Simulation summary

Compound, Space group, Case, Theory, Remark, Result
Cs2PbBr4, C2/m, +1% biaxial strain in the (010) plane, r2SCAN+rVV10, -, E_strain 0.700 meV per atom; half-trace of the in-plane stress tensor (compression negative) 0.290 GPa
NaGeO6I, "P312, No. 149", under biaxial strain of -3% in the (0001) plane, DFT-PBEsol, -, E_strain 23.01 meV per atom; half-trace of the in-plane stress tensor (compression negative) -9.959 GPa
TaPtSe3Te, "Cm, No. 8", under biaxial strain of -2.4% in the (100) plane, rVV10, -, E_strain 9.983 meV per atom; half-trace of the in-plane stress tensor (compression negative) -2.852 GPa
strontium orthovanadate (Sr3V2O8), "R-3m, No. 166", "-3.6% equibiaxial strain in (0001), other strain components zero", DFT-PBEsol, -, E_strain 21.82 meV per atom; half-trace of the in-plane stress tensor (compression negative) -7.692 GPa
hexagonal gallium mononitride, -, [1-100] axis strained uniaxially by -1.2%, PET-MAD-S 1.6 (machine-learned potential), -, E_strain 1.542 meV per atom; uniaxial stress σ (positive in tension) -3.566 GPa
KN3, R-3m, +6.75% shear strain between [1-100] and [11-20], DFT (LDA), -, E_strain 1.435 meV per atom; shear stress τ 0.369 GPa
hexagonal close-packed titanium, -, under biaxial strain of -2.4% in the (10-10) plane, PET-MAD-S 1.6 (machine-learned potential), -, E_strain 5.912 meV per atom; half-trace of the in-plane stress tensor (compression negative) -2.145 GPa
ε1-Cu3Ge, Pmmn, +3% biaxial strain in the (010) plane, DFT-HSE06, doubtful, E_strain 14.55 meV per atom
MgHg3SSe2Te, "Cm, No. 8", under biaxial strain of +2.4% in the (100) plane, DFT-PBEsol, -, E_strain 8.154 meV per atom; half-trace of the in-plane stress tensor (compression negative) 1.896 GPa
monoclinic WO3, P21/c, -3% uniaxial strain along [100], r2SCAN+rVV10, -, E_strain 2.789 meV per atom; uniaxial stress σ (positive in tension) -5.862 GPa
chalcopyrite copper gallium ditelluride, -, [110] axis strained uniaxially by +3%, PBEsol+D3(BJ), -, E_strain 5.134 meV per atom; uniaxial stress σ (positive in tension) 2.119 GPa
PbSi2CGe2, "P3m1, No. 156", "+3% equibiaxial strain in (11-20), other strain components zero", HISS, -, E_strain 25.01 meV per atom; half-trace of the in-plane stress tensor (compression negative) 6.268 GPa
4H-SiC, P63mc, -1.5% biaxial strain in the (10-10) plane, AM05, -, E_strain 8.042 meV per atom; half-trace of the in-plane stress tensor (compression negative) -8.428 GPa
cubic BaZrO3, Pm-3m, +1% uniaxial strain along [001], PET-MAD-S 1.6+D3(BJ) (machine-learned potential), -, E_strain 1.312 meV per atom; uniaxial stress σ (positive in tension) 2.802 GPa
dilithium peroxide (LiO), "P-6m2, No. 187", "+4.5% shear, axes [0001] and [11-20]", DFT (LDA), -, E_strain 0.932 meV per atom; shear stress τ 0.843 GPa
AlP, P42/mnm, "+3% uniaxial strain along [001], other dimensions held", PET-OMAD-S (machine-learned potential), -, E_strain 8.773 meV per atom; uniaxial stress σ (positive in tension) 4.324 GPa
ScSbO4, "Cmmm, No. 65", under biaxial strain of -3% in the (010) plane, DFT-r2SCAN, -, E_strain 44.50 meV per atom; half-trace of the in-plane stress tensor (compression negative) -20.86 GPa
AgBiOTe, "P4/nmm, No. 129", "+0.75% shear, axes [001] and [110]", SevenNet-l3i5 (machine-learned potential), -, E_strain 0.056 meV per atom; shear stress τ 0.107 GPa
cobalt digermanide (CoGe2), "Cmce, No. 64", under biaxial strain of -0.75% in the (001) plane, PET-OMat-S (machine-learned potential), -, E_strain 1.090 meV per atom; half-trace of the in-plane stress tensor (compression negative) -1.629 GPa
bismuth oxyselenide (Bi2O2Se), "I4/mmm, No. 139", under biaxial strain of +3% in the (100) plane, DFT-r2SCAN, -, E_strain 14.81 meV per atom; half-trace of the in-plane stress tensor (compression negative) 4.110 GPa
SrLaAsS, R3m, +5.4% shear strain between [11-20] and [0001], DFT-PBEsol, -, E_strain 11.24 meV per atom; shear stress τ 2.392 GPa
BaPdO3, P63mc, -2.4% uniaxial strain along [11-20], BLYP, -, E_strain 2.802 meV per atom; uniaxial stress σ (positive in tension) -2.300 GPa
Rb3NbSeTe3, R3m, "+2.4% biaxial strain in the (0001) plane, other dimensions held", PET-MAD-S 1.6 (machine-learned potential), -, E_strain 3.503 meV per atom; half-trace of the in-plane stress tensor (compression negative) 0.524 GPa
half-Heusler YPdSb, -, under biaxial strain of -1.2% in the (001) plane, MS1, -, E_strain 3.789 meV per atom; half-trace of the in-plane stress tensor (compression negative) -2.167 GPa
In4GaP3Sb2, R3m, "+1.6% biaxial strain in the (11-20) plane, other dimensions held", SOGGA, -, E_strain 5.595 meV per atom; half-trace of the in-plane stress tensor (compression negative) 2.014 GPa
Ge2BiSbSe5, Cm, -0.5% uniaxial strain along [100], DFT-PBEsol, -, E_strain 0.127 meV per atom; uniaxial stress σ (positive in tension) -0.315 GPa
cadmium(II) selenide (CdSe), "Fm-3m, No. 225", "+2.4% equibiaxial strain in (110), other strain components zero", PET-MAD-S 1.6 (machine-learned potential), -, E_strain 10.95 meV per atom; half-trace of the in-plane stress tensor (compression negative) 3.069 GPa
rock-salt HfN, Fm-3m, +2.4% uniaxial strain along [111], PET-MAD-S 1.6 (machine-learned potential), -, E_strain 4.501 meV per atom; uniaxial stress σ (positive in tension) 5.419 GPa
Ag2HgGeSe2Te2, "Fmm2, No. 42", [100] axis strained uniaxially by +1.5%, r2SCAN+D3(BJ)-ATM, -, E_strain 0.611 meV per atom; uniaxial stress σ (positive in tension) 0.436 GPa
LaPtSn, "P-6m2, No. 187", under biaxial strain of -2.4% in the (11-20) plane, r2SCAN+rVV10, doubtful, E_strain 9.072 meV per atom
Mg2Al2S3Te2, "P-3m1, No. 164", under biaxial strain of -2.4% in the (0001) plane, r2SCAN+D3(BJ), -, E_strain 10.80 meV per atom; half-trace of the in-plane stress tensor (compression negative) -3.147 GPa
MgZn4S4Se, R3m, +3% biaxial strain in the (0001) plane, DFT-r2SCAN, -, E_strain 15.77 meV per atom; half-trace of the in-plane stress tensor (compression negative) 3.888 GPa